Simulation summary

## monoclinic Y₂SnS₄ (C2/m, monoclinic)
r2SCAN+rVV10 results
conduction-band effective mass at 31° from the normal to the (001) plane: 0.42 m_0
me* along b: 0.50 m_0
electron m* at 11° relative to [101̄]: 1.4 m_0

## rhombohedral RbUBr₆ (R3̄, rhombohedral)
r2SCAN+rVV10 results
average Bader charge of Rb: 0.89 e
average Bader charge of U: 2.26 e
average Bader charge of Br: -0.53 e